HSE06 gives MoBr3 (C2/m) a calculated minimum direct band gap of 2.90 eV.